Computed values

Cs2NiIClBr2 (Pm) / HSE06 / calculated smallest direct gap: 2.858 eV / shear modulus (Hill average): 5.09 GPa / Young's modulus (Hill average): 12.67 GPa / Poisson's ratio (Hill average): 0.245 / longitudinal speed of sound in a polycrystal: 2.071 km/s / transverse speed of sound in a polycrystal: 1.203 km/s
TaVPt2 (P4/mmm) / HLE17 / density of states within about 0.4 eV of the Fermi level: 0.912 states/eV per atom
AgPbI3 (Cmcm) / PBEsol / electron effective mass: 0.36 m_e
BaRh2Sn (P6_3/mmc), -3% biaxial strain in the (10-10) plane / PBEsol (remark: doubtful: the cell may not be fully relaxed) / volume: 23 Å³/atom
Al2STe2 (C2/m) / HSE06+D3(BJ) / calculated smallest direct gap: 2.668 eV
Ba4Zn6TlGaSn8 (I-42m) / PET-OMat-S (machine-learned potential) / formation energy: -0.4 eV/atom
In4GeS3 (I4/mmm) / r2SCAN / volume: 22 Å³/atom
TiW2NiSi4 (Pm) / PBEsol / volume: 14 Å³/atom